Calculated properties

Crystal  Space group  System  Functional  Remark  Result
vitreous SrTiO$_{3}$  -  reaction Ti-O + H2 → Ti-H + H-O of one molecule with one Ti-O bond, mean over 3 typical bonds  r2SCAN on r2SCAN+rVV10 geometries  barely checked against measurements; a learned potential made the glass; probably about 0.2 eV too low, to judge by coupled cluster on molecules; the search is unsure in glasses with a metal; reducing the cations instead may be far more favourable; at some sites the attacked bond doesn't fully break  transition-state energy (relative to the free gas and the empty glass) 1.83 eV
ordered Hf$_{0.5}$Zr$_{0.5}$O$_{2}$  #7  hydrogen–gallium complex (H$_{i}$–Ga$_{Hf}$), an ordered alloy, in its lowest form at each charge  DD-r2SCAN  not checked against measurements  transition level above valence band (0/-2) 4.70 eV; pressure coefficient of the transition level's height above the valence band (0/-2) 7 meV/GPa; pressure coefficient of the transition level's depth below the conduction band (0/-2) 6 meV/GPa
BaZrO$_{3}$ perovskite (1 Ga replacing Zr, 1 H interstitial, 8-f.u. cell)  -  lowest arrangement found, stress-free, space group P1, pseudocubic axes a ≤ b ≤ c  DFT-LDA  not checked against measurements  lattice constant a 4.111 Å; lattice constant b 4.138 Å; lattice constant c 4.143 Å; volume per formula unit 70.47 Å³; mean bond angle at the anions that join octahedra 171.1 degrees; largest deviation of a cell angle from 90° 0.6 degrees
F-43m BP with [Be_B] = 1.3×10²¹ cm⁻³ (3.12% of B sites)  -  periodic array of neutral dopants, at the undoped r2SCAN lattice, no spin-orbit coupling  TASK on r2SCAN geometries  not checked against measurements  Fermi level below the valence band edge 0.387 eV; Fermi level below the conduction band edge 1.799 eV
AlN in the NaCl (B1) structure containing 16.7% calcium and 16.7% tin on the metal sites  -  stress-free, one quasi-random Al32Ca8Sn8N48 cell  DFT-LDA  the same calculation in r2SCAN+rVV10 missed its lab check  energy relative to the wurtzite phase 243.5 meV per formula unit
non-crystalline SiCN hydrogenated to 21 at.% H (cell formula Si$_{46}$N$_{32}$C$_{26}$H$_{28}$)  -  reaction Si-N + H2 → Si-H + H-N of one molecule with one Si-N bond, lowest found in a search over such bonds  rev-vdW-DF2 on r2SCAN+rVV10 geometries  barely checked against measurements; the glass is a bond-switching model; this glass's gap and easiest reactions may be those of defects; probably about 0.2 eV too low, to judge by coupled cluster on molecules  transition-state energy (relative to the free gas and the empty glass) 1.30 eV
gas-phase dissociation Ge(NMe2)2⁺ → Ge(NMe2) + NMe2⁺ (rearranged)  -  -  ωB97M-V//ωB97X-D3(BJ)  not checked against measurements  dissociation energy at 0 K 1.28 eV
amorphous oxide with a metal composition of In:Ga:Zn = 2:1:3  -  In atom (bonded to 5 O at 2.08 to 2.21 Å), defect-free, quenched sample 7  DFT (r2SCAN)  such values missed their lab check, which had only other elements; a learned potential made the glass  quadrupole coupling C_Q of ¹¹⁵In 217 MHz; field-gradient asymmetry η 0.09
α-Al2O3  R-3c  C on O's site next to C on O's site, charge -1, spin 1/2, about C1 symmetry, nucleus: Al with 5 O at 1.81 to 2.12 Å and 1 C at 1.99 Å, 1.99 Å from the atom with the most spin  hybrid DFT (HSE06)  the isotropic part lacks core polarization  isotropic ²⁷Al hyperfine coupling a 13.9 MHz; axial ²⁷Al hyperfine coupling b (A∥ = a + 2b) 3.05 MHz
C$_{2}$H$_{5}$(a) → CH$_{3}$CH(a) + H(a) on the Al-terminated (10$\bar{1}$1) face of Ni$_{2}$Al$_{3}$  -  -  harmonic transition-state theory on rev-vdW-DF2  this method missed its lab check on barriers  log10 of the forward rate constant in s⁻¹ (200 °C) -1.6; log10 of the forward rate constant in s⁻¹ (300 °C) 0.9; log10 of the forward rate constant in s⁻¹ (400 °C) 2.6; log10 of the backward rate constant in s⁻¹ (300 °C, per site at unit coverages) 0.4
zirconium orthosilicate  #141  substitutional ruthenium impurity at the silicon site (Ru$_{Si}$)  DD-RSH-CAM  -  distance from the Ru atom to its nearest neighbour, O (charge 0) 1.82 Å; displacement of the Ru atom from the lattice site (charge 0) 0.00 Å; distance from the Ru atom to its nearest neighbour, O (charge -1) 1.88 Å; displacement of the Ru atom from the lattice site (charge -1) 0.00 Å; distance from the Ru atom to its nearest neighbour, O (charge -2) 1.96 Å; displacement of the Ru atom from the lattice site (charge -2) 0.01 Å
diamond (carbon)  -  tin–nitrogen complex (Sn$_{C}$–N$_{C}$), in its lowest form at each charge  DD-r2SCAN  -  lowest principal value of the elastic dipole (positive if it expands the crystal) (charge -1, Fermi level at the valence band top) 28.9 eV; middle principal value of the elastic dipole (positive if it expands the crystal) (charge -1, Fermi level at the valence band top) 49.8 eV; highest principal value of the elastic dipole (positive if it expands the crystal) (charge -1, Fermi level at the valence band top) 84.0 eV
alpha-quartz silicon dioxide  #154  tin–germanium complex (Sn$_{Si}$–Ge$_{Si}$), net spin 0 μB at charge 0 and 1 μB at charge -1  DFT (r2SCAN)  the same atoms are lower as another defect; such values missed their lab check  relaxation energy (charge 0, from the geometry of charge -1) 1.94 eV; relaxation energy (charge -1, from the geometry of charge 0) 1.42 eV
gallium(III) nitride  -  substitutional cadmium impurity at the gallium site (Cd$_{Ga}$), charge -1, atom: N with 3 Ga at 1.89 to 1.90 Å and 1 Cd at 2.18 Å, 2.2 Å from the defect  HSE06 ΔSCF on r2SCAN geometries  such values missed their lab check  core-level N 1s binding-energy shift (relative to the perfect crystal) -1.03 eV
fluorinated rutile SnO$_{2}$(110) surface with F coverage of 9.3 nm⁻²  -  reaction Sn* + 4 F* + pyridine(g) → Sn vacancy + SnF4(py)(g) (py = pyridine) at a top Sn atom (originally bonded to 5 O and 1 F), 1.29 nm² cell  r2SCAN+rVV10  not checked against measurements; sensitive to the slab's thickness  overall reaction energy per atom removed 4.50 eV
the reaction Ni(acac)2(g) + 6 (CH3)2NNH2(g) → Ni(s) + 3 C2H2(g) + 12 HCN(g) + 4 CO(g) + 22 H2(g)  -  acac: acetylacetonate  RPBE//rev-vdW-DF2  this method missed its lab check, putting depositions too far uphill  electronic reaction energy 26.56 eV; reaction free energy with each gas at 1 bar (200 °C) -2.28 eV; reaction free energy with each gas at 1 bar (300 °C) -7.05 eV; reaction free energy with each gas at 1 bar (400 °C) -11.87 eV
a regular Zr-O bond near the interface of amorphous ZrO2 on amorphous Al2O3  -  1.3 Å into the amorphous ZrO2 from interface 1, total charge 0, reaction: Zr-O + H2 → Zr-H + H-O  r2SCAN + transition-state theory with a kT/h prefactor  one path at one site in one model; not checked against measurements  log10 of the zero-point-corrected forward rate per second (at 125 °C) 9.4; log10 of the zero-point-corrected forward rate per second (at 400 °C) 11.1; log10 of the zero-point-corrected reverse rate per second (at 125 °C) 4.8; log10 of the zero-point-corrected reverse rate per second (at 400 °C) 8.4
a bilayer of GaSe-type Ga2SSe (S-Ga-Ga-Se from the bottom) on PtSe2 in AbC AccA stacking  -  sites lettered from the bottom, anions in capitals, strained to a common lattice  rev-vdW-DF2  not checked against measurements; sensitive to the choice of valence shells  interlayer spacing between the facing atomic planes 3.038 Å
IGZO  #10  tungsten–tin complex (W$_{In}$–Sn$_{In}$), with its cations ordered, on the In site with 6 O neighbours at a mean 2.19 Å and the In site with 6 O neighbours at a mean 2.19 Å, net spin 1 μB at charge +3 and 2 μB at charge +2, in a metastable form at charge +2  DD-r2SCAN + one-dimensional multiphonon theory with HSE06 coupling  the pair isn't bound at some charges; the carrier changes its orbital on the way; from an extrapolated curve; near or past the s-wave limit, so it only shows fast capture; such values missed their lab check badly, and real capture can be far faster  direct multiphonon capture cross-section at 300 K (electron capture at charge +3) 2.8e-13 cm²
amorphous In-Zn oxide (In:Zn = 1:3)  -  Zn atom (neighbours O at 1.99, 2.03, 2.03 and 2.06 Å; nearest metal Zn at 2.78 Å; 2.34 Å from the defect) at interstitial H (charge +1; as a hydroxyl; nearest metals Zn at 2.3 Å, Zn at 2.4 Å, Zn at 2.5 Å, Zn at 2.8 Å and In at 3.3 Å)  LAK on r2SCAN geometries  such values missed their lab check; a learned potential made the glass; includes a lasting rearrangement of the glass  quadrupole coupling C_Q of ⁶⁷Zn -11.0 MHz; field-gradient asymmetry η 0.76
the reaction Ru(PF3)3* → Ru(PF3)2* + PF3* on Al/Ru-terminated RuAl(110)  -  -  harmonic transition-state theory on optB88-vdW//rev-vdW-DF2  the same calculation in rev-vdW-DF2 missed its lab check on barriers  log10 of the forward rate constant in s⁻¹ (200 °C) 11.3; log10 of the forward rate constant in s⁻¹ (300 °C) 11.6; log10 of the forward rate constant in s⁻¹ (400 °C) 11.8
thermal ALD of Cu on Cu(111) from Cu(P(CH3)3)Cp, then O3, then H2  -  doses: 10 Pa for 2 s then 100 Pa for 10 s then 100 Pa for 10 s, with 5 s purges  a mean-field microkinetic model on r2SCAN+rVV10//rev-vdW-DF2 (worse than guessing on published processes)  this model missed its lab check; the precursor already loosens a ligand as it lands; the model has no sink for the precursor's carbon, so any that stays limits growth; saturation is unsure, as dense layers rebuild the surface  lowest temperature of the ALD window (scanned from 50 to 400 °C) 175 °C
β-Ga2O3  C2/m  Be on Ga's site next to Cl on O's site, charge +2, at a 4-fold site of Ga and a 3-fold site of O, C1 symmetry, local vibrational mode: the 2nd highest of 2  HSE06 at r2SCAN's lattice  its lab check passed, but had no case like this; the ground state's spin is unsure; may lie within the host's longitudinal optical band  harmonic wavenumber 850 cm-1
Be-doped monoclinic HfO$_{2}$ (P21/c) with Be on 3.12% of cation sites and charge-compensating vacancies on 1.56% of O sites  -  clamped to the polar phase's (111) plane at -2% biaxial strain, in its own lowest orientation, one quasi-random Hf31BeO63 cell  HSE06 on r2SCAN+rVV10 geometries  not checked against measurements; the monoclinic phase is strongly distorted  calculated band gap (counting any defect levels) 5.86 eV